Calculated properties

| Compound | Space group | Theory | Formation enthalpy [eV/atom] |
|---|---|---|---|
| K3CuC4 | R-3m | r²SCAN | 0.20 |
| tetragonal U2Ni2Sn | P4/mbm, tetragonal | r²SCAN | -0.27 |
| tetragonal NaZnSb (sodium zinc antimonide) | P4/nmm, tetragonal | r²SCAN+rVV10 | -0.39 |
| orthorhombic LuRuB2 | Pnma, orthorhombic | PBE | -0.64 |